Simulation summary

With GW (G₀W₀@r²SCAN), we obtain for CdZn4O5 (I-4m2) a calculated least direct gap of 2.24 eV, a calculated band gap with spin-orbit coupling of 2.22 eV and a calculated least direct gap with spin-orbit coupling of 2.22 eV. Calculations on VRhAs (Pnma) with r2SCAN yield a Neel temperature of 556 K and a slowest magnon speed of 39 km/s.